Simulation summary

Within DFT (PBEsol), a neutral scandium vacancy defect in Al1 N3 Sc2 (No. 139) (30-atom supercell, referenced to the pure elements) (remark: doubtful: it includes the strain energy of another functional's geometry) is found to have a formation energy of 9.6 eV. The neutral chlorine self-interstitial in caesium dichloroiodide (No. 166) (32-atom supercell, referenced to the pure elements) was studied in DFT (PBEsol) (remark: doubtful: it includes the strain energy of another functional's geometry), where its formation energy equals 1.2 eV. Neutral antimony on the indium site (next to 1 As, 1 P and 2 Sb) in As2 In4 P1 Sb1 (No. 6) (32-atom supercell, referenced to the pure elements) was studied in DFT (PBEsol) (remark: doubtful), where its formation energy equals 1.4 eV. A neutral cobalt vacancy defect (site 1 of 2) in Co3 Ni1 Si8 (No. 65) (24-atom supercell, referenced to the pure elements) was studied in DFT-LDA (remark: doubtful: it includes the strain energy of another functional's geometry), where its formation energy equals 3.2 eV. Neutral magnesium on the zinc site in Mg3 O4 Zn1 (No. 65) (biaxial ε∥ = -1% in (001) ({110} in cubic indices), 32 atoms/cell, μi from the pure elements) was studied in DFT (PBEsol), where its formation energy equals -2.9 eV. A neutral antimony vacancy defect (site 2 of 4) in S1 Sb4 Te5 (No. 1) (30-atom supercell, referenced to the pure elements) was studied in r²SCAN+D4 (remark: doubtful: it includes the strain energy of another functional's geometry), where its formation energy equals 1.3 eV. A neutral selenium vacancy defect (next to 3 In) in Ga1 In1 Se2 (No. 187) (32-atom supercell, referenced to the pure elements) was studied in PET-OMat-S+D3(BJ) (machine-learned potential), where its formation energy equals 2.0 eV. Within MACE-MPA-0+D3(BJ) (machine-learned potential), neutral bromine on the chlorine site (site 2 of 2) in a sheet of Br1 Cl3 N4 Zr4 (36-atom supercell, referenced to the pure elements) is found to have a formation energy of 0.3 eV. Within SevenNet-l3i5 (machine-learned potential), a neutral argon interstitial defect in wurtzite indium(III) arsenide (No. 186) (36-atom simulation cell, As-rich chemical potentials) is found to have a formation energy of 0.8 eV. Within DFT (PBE), neutral sulfur on the lead site (next to 3 S and 3 Se) in Pb2 S2 Se1 Sn1 (No. 156) (24-atom supercell, referenced to the pure elements) is found to have a formation energy of 2.2 eV. Within DFT (PBEsol), a neutral aluminum vacancy defect in Ag1 Al1 (No. 187) (36-atom simulation cell, Al-rich chemical potentials) (remark: doubtful: it includes the strain energy of another functional's geometry) is found to have a formation energy of 0.2 eV. A neutral selenium vacancy defect in Pb2 Se1 Te1 (No. 99) (32-atom supercell, referenced to the pure elements) was studied in PET-OMAD-S (machine-learned potential), where its formation energy equals 2.1 eV. Within GFN1-xTB (tight binding), a neutral lattice vacancy in 2H-silicon (36-atom supercell, referenced to the pure elements) is found to have a formation energy of 2.6 eV. Experiment gives Si (Fd-3m) a vacancy formation energy of 4 eV (high-purity bulk, annealed in hydrogen). Within DFT (r2SCAN), a neutral lithium interstitial defect in Ge1 O8 Si3 (No. 65) (24-atom supercell, referenced to the pure elements) is found to have a formation energy of 3.1 eV. The neutral oxygen self-interstitial in sodium manganese dioxide (No. 13) (32-atom supercell, referenced to the pure elements) was studied in DFT (r2SCAN) (remark: doubtful: it includes the strain energy of another functional's geometry), where its formation energy equals 1.5 eV. Within DFT (PBEsol), a neutral oxygen vacancy defect in potassium perrhenate (No. 15) (24-atom supercell, referenced to the pure elements) is found to have a formation energy of 4.1 eV. Within revTPSS, the neutral selenium self-interstitial in bismuth oxyselenide (No. 139) (25-atom supercell, referenced to the pure elements) (remark: doubtful: it includes the strain energy of another functional's geometry) is found to have a formation energy of 2.8 eV. A neutral molybdenum vacancy defect in C5 Mo1 Si4 (No. 156) (40-atom supercell, referenced to the pure elements) was studied in DFT-LDA (remark: doubtful: it includes the strain energy of another functional's geometry), where its formation energy equals 3.3 eV. Within DFT (PBE), a neutral hafnium vacancy defect (site 3 of 3) in Hf3 N6 Nb1 Ti2 (No. 6) (24-atom supercell, referenced to the pure elements) is found to have a formation energy of 3.4 eV. A neutral Si vacancy in GeSiO4 (P-421m) (24-atom cell, from the pure elements) was studied in DFT (r2SCAN) (remark: doubtful: it includes the strain energy of another functional's geometry), where its formation energy equals 15.2 eV. Within DFT (PBE), a neutral oxygen vacancy defect (site 3 of 3) in Ir3 O8 W1 (No. 65) (24-atom supercell, referenced to the pure elements) is found to have a formation energy of 3.9 eV. A neutral hafnium vacancy defect in C3 Hf2 Zr1 (No. 164) (24-atom supercell, referenced to the pure elements) was studied in DFT (PBEsol), where its formation energy equals 9.8 eV. A neutral silicon vacancy defect (site 3 of 5) in Co4 Ni1 Si10 (No. 12) (45-atom supercell, referenced to the pure elements) was studied in vdW-DF-cx (remark: doubtful: it includes the strain energy of another functional's geometry), where its formation energy equals 2.4 eV. A neutral phosphorus vacancy defect (site 2 of 6) in Nb1 P2 Ta1 (No. 8) (36-atom supercell, referenced to the pure elements) was studied in DFT (r2SCAN), where its formation energy equals 4.5 eV.